First-principles data

Y₂Ni₈SiGe (#71), +1% (001) biaxial strain
functional: DFT (PBEsol)
calculated E_gap: 0.00 eV

ZnHfO3 (R-3c)
functional: HSE06 hybrid DFT
mass per unit volume: 8.262 g/cm3
mean nearest-neighbour distance: 1.959 angstrom
lattice parameter a: 5.313 angstrom
c lattice constant: 14.40 angstrom
avg. NN distance at the Hf site (6 neighbors): 2.079 angstrom

Na₂HgSnCl₆ (#146)
functional: r2SCAN meta-GGA
remark: without LO-TO splitting
top zone-centre optical mode: 235 1/cm

La₂Au₂Cu (#12)
functional: PET-MAD-S 1.6 (machine-learned potential)
bulk elastic modulus: 63 GPa

Pb2SBr2 (R-3m)
functional: BEEF-vdW
average volume per atom: 34.3 Å^3/atom

Ta6VCrMn8 (I4/mmm)
functional: HSE06 hybrid DFT
elastic stiffness coefficient c33: 533.4 GPa
elastic stiffness coefficient c44: 126.7 GPa
ν (Hill average): 0.253
polycrystalline P-wave velocity: 6.066 km s⁻¹
transverse wave speed cT in a polycrystalline solid: 3.488 km s⁻¹
Debye temperature from elastic constants: 485.4 K

AuAg₂InSn₄ (#164)
functional: MACE-MPA-0 (machine-learned potential)
formation enthalpy: -0.01 eV/atom

Co2Fe5Pd3 (P2/m)
functional: SevenNet-l3i5 (machine-learned potential)
frequency of the lowest Γ-point optical mode (negative values denote imaginary frequencies): -25.66 1/cm

SrLa₂SnO₆ (#146), +2% (0001) biaxial strain
functional: HSE06 hybrid DFT
lattice parameter a: 6.107 angstrom
c lattice constant: 14.90 angstrom
mass per unit volume: 6.005 g/cm3
mean nearest-neighbour distance: 2.197 angstrom
shortest La–neighbor distance in the first coordination shell: 2.351 angstrom
maximum first-shell La–neighbour separation r_max: 2.656 angstrom

IrNi₃Cu₄ (#35)
functional: DFT (PBEsol)
polycrystalline P-wave velocity: 5.292 km s⁻¹
transverse wave speed cT in a polycrystalline solid: 2.631 km s⁻¹
Debye temperature from elastic constants: 390.9 K

KSc₂NbO₆ (#146)
functional: LAK
calculated E_gap: 3.98 eV

Pb₄CdS₄Te (#87), +1% uniaxial deformation along [100], cell otherwise fixed
functional: r2SCAN meta-GGA
average electron effective mass: 0.24 m0

Ba₄AgP (#10)
functional: HSE06 hybrid DFT
calculated E_gap: 0.00 eV

ordered Ga₀.₆₂₅Al₀.₃₇₅As (#38)
functional: DFT (PBEsol)
average volume per atom: 22.8 Å^3/atom

CaCuFeP2 (I-4m2)
functional: vdW-DF2
remark: not the ground state; doubtful: it relaxed to a cell whose proportions differ from the given one's by over 8%
calculated E_gap: 0.00 eV

ordered ZrSe₁.₅Te₀.₅ (#12)
functional: HSE06+D3
average volume per atom: 27.5 Å^3/atom